* Y2Pd2O5 (P42/m), at 600 K: r2SCAN meta-GGA lattice thermal conductivity 3.6 W/(m K), isotopically pure lattice thermal conductivity 3.6 W/(m K), lattice thermal conductivity in 100 nm grains 2.9 W/(m K), lattice thermal diffusivity 1.2 mm²/s, isochoric heat capacity 3.12 MJ/(m³ K), heat capacity weighted anharmonic linewidth percent of frequency 3.8
* rhombohedral Cr8Mn3S16Zn (R3m, No. 160), at 600 K: r2SCAN meta-GGA lattice thermal conductivity 7.2 W/(m K), isotopically pure lattice thermal conductivity 7.3 W/(m K), lattice thermal conductivity in 100 nm grains 4.3 W/(m K), lattice thermal diffusivity 3.3 mm²/s, isochoric heat capacity 2.20 MJ/(m³ K), heat capacity weighted anharmonic linewidth percent of frequency 1.4